Computed values

At the SCAN level, Al₂ZnB₆ (space group P6/mmm, #191) shows a DOS within ~0.2 eV of E_F of 0.096 states/eV per atom.
At the GGA-PBEsol level, Ni₅Fe₃ (space group P4/mmm, #123) shows a DOS within ~0.2 eV of E_F of 0.774 states/eV per atom, a spin polarization near E_F of -46.64 %, a maximum atom-resolved spin moment of 2.554 Bohr magnetons, a magneto-crystalline anisotropy energy per atom (positive values indicate an easy axis) of -0.012 meV per atom, a volumetric magnetocrystalline anisotropy K_mc (positive for easy axis, negative for easy plane) of -0.183 MJ/m³ and an orbital magnetic moment of the most magnetic element of 0.051 Bohr magnetons.
According to r2SCAN+rVV10, a sheet of GeSeTe (on the lattice of PtSeTe) (remark: doubtful: a control may not isolate what it is meant to, or may not be quite as described) has a DOS within ~0.2 eV of E_F of 0.652 states/eV per atom.
At the vdW-DF2 level, CoPbBaGe₂ (space group I4mm, #107) shows a DOS within ~0.2 eV of E_F of 0.749 states/eV per atom.
According to GGA-PBEsol, Pt₃SSe₃Te₂ (space group Cm, #8) (+1% biaxial strain in the (001) plane) has a DOS within ~0.2 eV of E_F of 0.323 states/eV per atom, a strain-induced change in total energy of 2.341 meV per atom and an average in-plane normal stress (+ tensile, − compressive) of 1.784 GPa.
At the optB88-vdW level, MoW₄Ta₅ (space group P4/mmm, #123) shows a DOS within ~0.2 eV of E_F of 0.692 states/eV per atom.
At the rMS-RPBEl level, Ni₈N (space group Fm3̄m, #225) (+1.5% uniaxial strain along [001], other dimensions held) shows a DOS within ~0.2 eV of E_F of 1.148 states/eV per atom, a spin polarization near E_F of -45.87 % and a maximum atom-resolved spin moment of 0.782 Bohr magnetons.
According to GGA-PBEsol, AlCu₃Ag₄ (space group I4/mmm, #139) (+2.4% uniaxial strain along [001]) has a DOS within ~0.2 eV of E_F of 0.284 states/eV per atom, a strain-induced change in total energy of 1.572 meV per atom and a uniaxial stress σ (positive in tension) of 1.392 GPa.